HSE gives InAl2GaP3Sb (space group Pm) an average volume per atom of 23.7 Å3/atom.

DFT-LDA gives CdHg2Te3 (space group F222) a calculated band-gap energy of 0.00 eV.

GGA-PBEsol predicts that MnPt2Pd8 (space group C2/m) (magnetic ordering: ferromagnetic) has a bulk elastic modulus of 210 GPa.

r²SCAN predicts that Nb3Si5C8 (space group P3m1) has a DOS within ~0.4 eV of EF of 0.329 states/eV per atom.

vdW-DF3-opt2 predicts that α-As (ε = +2% along [1-100], all other strain components zero) (remark: without LO-TO splitting) has a highest optical phonon frequency at Γ of 238 1/cm. Experiment gives unstrained As (R-3m) a highest zone-centre phonon of 257 cm⁻¹ (A1g mode, crystalline arsenic, Raman).

WC gives CaNiO2 (space group P4/mmm) an average volume per atom of 11.2 Å3/atom.

r²SCAN predicts that Cu2InGa4 (space group C2/m) has a DOS within ~0.2 eV of EF of 0.313 states/eV per atom.

MACE-MPA-0 (machine-learned potential) gives AuCu3-type GdSn3 (remark: not the ground state) a lowest zone-center optical phonon frequency (negative if imaginary) of 62.35 1/cm.